Task: estimate the r2SCAN result for a thin (0001)-oriented layer of scandium nickel silicide Sc₂Ni₆Si (about 11 Å thick (on the ordered crystal's own axes)).
Answer: work function 4.55 eV